Computed values

Q: What does r2SCAN give for Ga substituting for Si in SrAlSi (space group P-6m2) (1 in 8)?
A: The density of electronic states g(E) within roughly 0.4 eV on either side of the Fermi level is 0.352 states/eV per atom.

Q: What does PBE give for a neutral N-on-Al antisite in Ti2AlN (space group P63/mmc) (32-atom cell)?
A: The density of electronic states g(E) within roughly 0.4 eV on either side of the Fermi level is 0.496 states/eV per atom.

Q: What does r2SCAN give for O_i^{0} in Cr2Se3 (space group R-3) (30-atom simulation cell) (remark: doubtful: the average over energy may be far from the value at the Fermi level itself, and can even change the other way)?
A: The density of electronic states g(E) within roughly 0.4 eV on either side of the Fermi level is 0.103 states/eV per atom.

Task: estimate the PBE+rVV10L result for orthorhombic Ba2LaCu3O7 (remark: doubtful).
Answer: density of electronic states g(E) within roughly 0.4 eV on either side of the Fermi level 0.375 states/eV per atom

Task: estimate the PBE result for Fe substituting for Co in MnCoSb4 (space group P2/m) (1 in 4).
Answer: density of electronic states g(E) within roughly 0.4 eV on either side of the Fermi level 0.553 states/eV per atom, spin polarization near EF -39.59 %, net magnetic moment of the simulation cell (spin only) 9.152 μB and largest local magnetic moment (spin contribution) 2.372 μB

Task: estimate the AM05 result for a neutral Te vacancy (next to 1 Mo and 2 Re) in MoReS2Te2 (space group Imm2) (24-atom cell).
Answer: density of electronic states g(E) within roughly 0.4 eV on either side of the Fermi level 0.390 states/eV per atom

Task: estimate the PBEsol result for o-ZrRuP.
Answer: density of electronic states g(E) within roughly 0.4 eV on either side of the Fermi level 0.554 states/eV per atom

Q: What does PBEsol give for Au substituting for Co (site 2 of 2) in NbMoCo6 (space group P-6m2) (1 in 18)?
A: The density of electronic states g(E) within roughly 0.4 eV on either side of the Fermi level is 0.919 states/eV per atom, the spin polarization near EF is -9.21 %, the net magnetic moment of the simulation cell (spin only) is 5.353 μB and the largest local magnetic moment (spin contribution) is 0.422 μB.